Calculated properties

Co2HfSi2 [#139], substitutional Fe impurity at the Co site, substituted fraction x = 1/10 by r2SCAN meta-GGA → substitution energy E_sub 0.55 eV
YMnFeSi2 [#119], (100) surface, thickness t = 5.8 Å by DFT-LDA (remark: doubtful: it includes the strain energy of another functional's geometry) → surface formation energy 2.61 J/m²
CaCo2Si2N [#139], substitutional O impurity at the N site, substituted fraction x = 1/5 by HSE06 hybrid DFT (remark: doubtful: it includes the strain energy of another functional's geometry) → substitution energy E_sub -2.36 eV
LuCo2Ge2 [#139], (100) surface, thickness t = 5.8 Å by DFT-LDA → vacuum work function 4.53 eV
MoRu6Al5 [#71], (001) surface, thickness t = 12.7 Å by r2SCAN meta-GGA → vacuum work function 4.71 eV
Ba2OsInO6 [#225] by DFT (PBEsol) (remark: not the ground state) → maximum spin magnetic moment on a single atom 1.485 μ_B
Ga6P3As2Sb [#8], substitutional S impurity at the As site (site 2 of 2), substituted fraction x = 1/6 by HSE06 hybrid DFT (remark: doubtful) → substitution energy E_sub 0.74 eV
Hf3TiC2N2 [P4/mmm], neutral Ti-on-Hf antisite (next to 2 C and 4 N), 32-atom cell, from the pure elements by PET-OMat-S (machine-learned potential) → formation energy 0.44 eV
TiMoSi [#62], (001) surface, thickness t = 4.0 Å by r2SCAN+D3(BJ)-ATM → electronic DOS in a window of about ±0.2 eV centered on the Fermi energy 0.817 states/eV per atom
ordered BaS0.2Se0.8 [#71] by HSE06 hybrid DFT → unit cell dimension a 4.657 angstrom, lattice parameter b 6.595 angstrom, cell parameter along the c axis 23.30 angstrom, density 4.801 g/cm^3, average nearest-neighbor distance ⟨dNN⟩ 3.275 angstrom, minimum atomic pair distance r_min 3.234 angstrom
HfNb2TiO8 [#44], (010) surface, thickness t = 10.1 Å by r2SCAN+rVV10 (remark: doubtful: a label or description may not fit the structure that was computed) → surface formation energy 1.01 J/m²
Pb3Cd3S4Se2 [#8], substitutional Al impurity at the Cd site (next to 4 S), substituted fraction x = 1/9 by r2SCAN meta-GGA → unit cell dimension a 16.47 angstrom, lattice parameter b 4.245 angstrom, cell parameter along the c axis 10.34 angstrom, mean dopant–neighbour distance over the 4 closest atoms 2.268 angstrom, volumetric strain based on volume per atom -1.008 %
A15 Mo3Ge, substitutional Pd impurity at the Ge site, substituted fraction x = 1/8 by HSE06 hybrid DFT → substitution energy E_sub 0.86 eV
Sr2La4Sn3O2 [#139], (101) surface, thickness t = 9.7 Å by r2SCAN+rVV10 → E_vac − E_VBM 2.55 eV
LaAgSi [#63] by MS1 → electronic DOS in a window of about ±0.4 eV centered on the Fermi energy 0.427 states/eV per atom
BaCuBiTe3 [P21/m], (010) surface, 13.2 Å film by r2SCAN meta-GGA → calculated smallest valence-to-conduction band gap at the same k-point 0.913 eV